First-principles data

We ran rVV10 on a sheet of Zr3TaS8 (space group R-3m) (2 layers) and found that its E_vac − EF is 5.45 eV.

When a (10-11)-oriented film of Fe3AlGe (with a thickness of about 8 Å, orientation given in the ordered crystal's own axes) is calculated with DFT (PBEsol), the E_vac − EF is 4.48 eV.

When the (11-20) HgAsP surface (space group P3m1, trigonal) (film thickness 10.5 Å) is calculated with DFT (PBEsol), the E_vac − EF is 4.71 eV.

We ran DFT (PBEsol) on the (110) LaYCu2 surface (space group Fm-3m, cubic) (film thickness 9.9 Å) and found that its E_vac − EF is 2.97 eV.

When the (100) HfTi4MoN6 surface (space group C2/m, monoclinic) (film thickness 9.1 Å) is calculated with r2SCAN+D3(BJ)-ATM, the E_vac − EF is 3.42 eV.

When the (101) Y5RuIr4 surface (space group P4/mmm, tetragonal) (film thickness 13.3 Å) is calculated with DFT (r2SCAN), the E_vac − EF is 3.44 eV.

We ran hybrid DFT (HSE06) on a (101) film of Zr5Ga3 (about 7 Å thick, with Al for the outermost Ga) and found that its E_vac − EF is 3.76 eV.

When the (100) surface of Ti2RhSi2 (space group P4/mbm) (6.1 Å film) is calculated with vdW-DF3-opt1, the E_vac − EF is 4.32 eV.

We ran DFT (r2SCAN) on the (010) surface of Hf3Ti2TaN6 (space group C2/m) (4.7 Å film) and found that its E_vac − EF is 3.37 eV.

When the (001) MoIr2 surface (space group I4_1/amd, tetragonal) (film thickness 11.5 Å) is calculated with SCAN+rVV10, the E_vac − EF is 5.27 eV.

When the (10-10) surface of Zr2Ta3Ir (space group P63/mmc) (9.5 Å film) is calculated with TASK, the E_vac − EF is 3.41 eV.

We ran optB88-vdW on the (010) V2Rh3 surface (space group Immm, orthorhombic) (film thickness 7.1 Å) and found that its E_vac − EF is 4.92 eV.

We ran DFT (PBEsol) on the (100) CaTi2Ga4 surface (space group I4/mmm, tetragonal) (film thickness 10.2 Å) and found that its E_vac − EF is 4.48 eV.

We ran BEEF-vdW on the (100) CaMgIn surface (space group P4/nmm, tetragonal) (film thickness 8.9 Å) and found that its E_vac − EF is 3.48 eV.

We ran DFT (LDA) on the (101) Ca4AlSn3 surface (space group I4/mcm, tetragonal) (film thickness 5.3 Å) and found that its E_vac − EF is 3.04 eV.

When substitutional P on the S site (site 1 of 2) in a sheet of Mo2S2SeTe (1 of 12 replaced) is calculated with hybrid DFT (HSE06) (remark: doubtful: the k-mesh, or the interpolation on it, may be too coarse), the E_vac − EF is 5.22 eV.

We ran r2SCAN+SOC on the (10-10) MgAu2Ga surface (space group P6_3/mmc, hexagonal) (film thickness 7.6 Å) and found that its E_vac − EF is 4.42 eV.

We ran DFT (PBEsol) on the (110) Heusler Co2MnGa surface (film thickness 8.0 Å) and found that its E_vac − EF is 4.77 eV.

When the (010) CoPt2Ni3 surface (space group Cm, monoclinic) (film thickness 7.9 Å) is calculated with HISS, the E_vac − EF is 4.42 eV.

When the neutral Se vacancy in a sheet of Ta2MoS5Se (36-atom supercell) is calculated with rev-vdW-DF2 (remark: doubtful), the E_vac − EF is 5.72 eV.

We ran hybrid DFT (HSE06) on the (010) Fe5PtPdNi3 surface (space group Amm2, orthorhombic) (film thickness 3.6 Å) and found that its E_vac − EF is 4.59 eV.

When the (010) Ca2NiC2 surface (space group P-3m1, trigonal) (film thickness 8.9 Å) is calculated with DFT (PBEsol), the E_vac − EF is 3.01 eV.

When a (100)-oriented film of CrB (t ≈ 9 Å, outermost Cr atoms replaced with Ta) is calculated with DFT (PBEsol), the E_vac − EF is 4.73 eV.

When the (110) Ta3Mo2Fe surface (space group P4/mmm, tetragonal) (film thickness 8.9 Å) is calculated with DFT (r2SCAN) (remark: doubtful), the E_vac − EF is 4.68 eV.